{"formula": "TiV3N4", "sg": "P63/mmc", "xc": "r2SCAN", "remark": "the magnetic order is undecided", "net magnetic moment [μB per atom]": 0.08}